Formula  Space group  System  Theory  Remark  Formation energy [eV]
Ni3Si  Pm-3m  neutral Ni vacancy, removed Ni referred to the pure element  r2SCAN+rVV10 on rescaled r2SCAN geometries  not checked against measurements  1.67